MgCd3O4 (P-43m)
functional: DFT-PBEsol
mass density: 5.917 g cm⁻³
nearest-neighbor distance averaged over all atoms: 2.061 Å
unit-cell edge length a: 4.925 Å
average bond length from Cd to its 4 closest atoms: 2.186 Å
average bond length from Mg to its 4 closest atoms: 1.986 Å

AlIn$_{2}$GaAs$_{3}$P (Cm, monoclinic)
functional: DFT-r2SCAN
enthalpy of formation: -0.45 eV atom⁻¹

VNbN2 (P3m1), (11-20) surface, 6.2 Å film
functional: DFT-PBE
surface energy: 1.36 J m-2

B20 CoSi, Ni substituting for Co, 1 in 16
functional: DFT-PBEsol
unit-cell edge length a: 4.390 Å
average distance from the dopant site to its 13 nearest neighbors: 2.520 Å
change in average atomic volume: 0.224 %

Ca$_{3}$MgF$_{8}$ (Pm$\bar{3}$m, cubic)
functional: PET-MAD-S 1.6 (machine-learned potential)
atomic volume: 12.6 A^3/atom

Ba2SrHfTi2O9 (P3m1), neutral Sr interstitial, 30-atom cell
functional: WC
calculated maximum gap around the Fermi energy: 2.362 eV
calculated occupied-unoccupied gap: 0.000 eV

PtNiGe2 (Pmn21), (100) surface, 7.2 Å film
functional: DFT-PBEsol
surface energy: 1.52 J m-2

Fe$_{2}$Co$_{2}$PtNi (P4/mmm, tetragonal)
functional: DFT-PBE
remark: without LO-TO splitting
ω$_{max}$(Γ): 277 cm^-1